First-principles data

* Mg2AgAlS4 (space group Ama2): DFT-LDA (remark: doubtful: it includes the strain energy of another functional's geometry) energy relative to the I-42m order 28.29 meV/atom
* FeIn<sub>3</sub> (space group P4<sub>2</sub>/mnm, tetragonal): PET-OMat-S (machine-learned potential) formation energy 0.0 eV/atom
* C<sub>5</sub>H<sub>6</sub>N<sub>4</sub>O (space group P2<sub>1</sub>, monoclinic): rVV10 (remark: doubtful: the cell isn't fully relaxed) mean electron effective mass 4.36 m_e
* ordered Ta<sub>0.5</sub>Nb<sub>0.5</sub>C (space group C2/m, monoclinic): DFT-LDA volume 11 Å³/atom
* CsLaCdTe3 (space group Cmcm), +1.5% uniaxial strain along [100]: r²SCAN energy relative to the unstrained cell 1.006 meV/atom, uniaxial stress, positive in tension 0.557 GPa
* CeCuO<sub>3</sub> (space group R-3c, rhombohedral): SevenNet-l3i5 (machine-learned potential) (remark: without LO-TO splitting) highest zone-center phonon frequency 502 cm-1
* BaFeRhO<sub>6</sub> (space group P312, trigonal), 4.5 GPa: GGA-PBEsol (remark: doubtful) net magnetic moment 0.1 μB/atom
* ScInAl<sub>2</sub>N<sub>4</sub> (space group P3m1, trigonal), -3% [0001] uniaxial strain, lateral dimensions fixed: GGA-PBEsol static dielectric constant 11
* Li<sub>3</sub>Au<sub>8</sub> (space group C2/m, monoclinic), at the lattice parameters of Pd<sub>3</sub>Au<sub>8</sub>: MS-PBEl calculated band gap 0.0 eV
* CsHBr2 (space group I4/mcm): HSE volume 36 Å³/atom
* Ba2AgAuIn (space group Imm2): DFT-LDA (remark: doubtful: it includes the strain energy of another functional's geometry) energy relative to the Pmmm order -4.084 meV/atom
* ScGe2 (space group Cmcm), +1.12% shear strain between [100] and [001]: HSE density of states within about 0.2 eV of the Fermi level 0.315 states/eV per atom, energy relative to the unstrained cell 0.586 meV/atom, shear stress 0.933 GPa